Al_i in HfZrO4 [P2_1/c, no. 14] was studied in r2SCAN meta-GGA (remark: may include the filling of a band), where its binding energy of one added Al atom equals -3.72 eV and its voltage for one added Al atom equals -1.24 V.

Interstitial Al in alpha-Si3N4 [P31c] was studied in r2SCAN meta-GGA, where its binding energy of one added Al atom equals -6.09 eV, its voltage for one added Al atom equals -2.03 V, its volume that one added Al atom takes up equals 7.7 Å³ and its change of the cell's net moment with one Al atom added equals 1 μB.

Al_i in Y4C7 [P2_1/c, no. 14] was studied in r2SCAN meta-GGA, where its binding energy of one added Al atom equals -2.58 eV, its voltage for one added Al atom equals -0.86 V, its volume that one added Al atom takes up equals 11.3 Å³ and its change of the cell's net moment with one Al atom added equals 0.00 μB.

Within r2SCAN meta-GGA, Al_i in MgZr4N5 [I4/m, no. 87] is found to have a binding energy of one added Al atom of -7.51 eV, a voltage for one added Al atom of -2.50 V, a volume that one added Al atom takes up of 17.1 Å³ and a change of the cell's net moment with one Al atom added of 0.00 μB.

Interstitial Al in fluorite-type CoSi2 [Fm-3m] was studied in r2SCAN meta-GGA, where its binding energy of one added Al atom equals -1.03 eV, its voltage for one added Al atom equals -0.34 V, its volume that one added Al atom takes up equals 10.3 Å³ and its change of the cell's net moment with one Al atom added equals 0.00 μB.

Al_i in InTe5 [Cm, no. 8] was studied in r2SCAN+rVV10, where its binding energy of one added Al atom equals 1.08 eV, its voltage for one added Al atom equals 0.36 V, its volume that one added Al atom takes up equals 58.2 Å³ and its change of the cell's net moment with one Al atom added equals 0.00 μB.

Within r2SCAN meta-GGA, Al_i in IrB [P-6m2, no. 187] (remark: for that concentration alone, with the framework broken) is found to have a binding energy of one added Al atom of -0.32 eV.

Al_i in Pd5Si [C2/m, no. 12] was studied in r2SCAN meta-GGA (remark: for that concentration alone, with the framework broken), where its binding energy of one added Al atom equals 1.14 eV.